r2SCAN meta-GGA predicts that CaNaSb (No. 189) has a relative energy of the ZrBeSi-type structure of 14 meV/atom.